Calculated properties

formula; symmetry; functional; remark; E_mix (ref. La3GaBr3 and Bi3GaBr3, both Pm-3m) [meV atom⁻¹]
LaBi2GaBr3; P4/mmm, no. 123; GGA-PBE; doubtful: the cell and its end members may not have kept one structure; -4.823